At the harmonic transition-state theory on RPBE//rev-vdW-DF2 level, the elementary step CHCHCHCHCH* + O* → CHCHCHCHC* + OH* on Ru(10-11) shows a common logarithm of the rate constant of the forward reaction in s⁻¹ per site, at 200 °C and unit coverages of 0.6, a common logarithm of the rate constant of the forward reaction in s⁻¹ per site, at 300 °C and unit coverages of 2.8, a common logarithm of the rate constant of the forward reaction in s⁻¹ per site, at 400 °C and unit coverages of 4.3 and a 300 °C reverse rate constant per site at unit coverages, log10(k/s⁻¹) of 2.6.
According to harmonic transition-state theory on optB88-vdW//rev-vdW-DF2, the reaction Mo(cyclo[CCHCHCHCHCH])* → Mo* + cyclo[CCHCHCHCHCH]* on Mo(321) precovered with 7.2 C per nm² (supercell area of 1.11 nm²) (remark: the same calculation in rev-vdW-DF2 missed its lab check on clean surfaces' barriers; the surface itself rearranges; the layer rearranges into a higher form than its reference, and a lower one may exist; the barrier may be far too high, as the path may not begin at the reactant's lowest pose) has a log10(kf/s⁻¹) at 200 °C of -0.6, a log10(kf/s⁻¹) at 300 °C of 2.0, a log10(kf/s⁻¹) at 400 °C of 3.8 and a 300 °C reverse rate constant per site at unit coverages, log10(k/s⁻¹) of 0.4.
According to harmonic transition-state theory on optB88-vdW//rev-vdW-DF2, RhCl(CO)2* → Rh(CO)2* + Cl* on Rh(111) precovered with 7.9 CO/nm² (supercell area of 1.01 nm²) (remark: the same calculation in rev-vdW-DF2 missed its lab check on clean surfaces' barriers; an adsorbed state may be short-lived; the barrier may be too high, as the path starts above the reactants' lowest state; the layer rearranges into a higher form than its reference, and a lower one may exist; may be too fast, as any rise to the separated fragments isn't counted) has a log10(kf/s⁻¹) at 200 °C of 9.5, a log10(kf/s⁻¹) at 300 °C of 10.2 and a log10(kf/s⁻¹) at 400 °C of 10.7.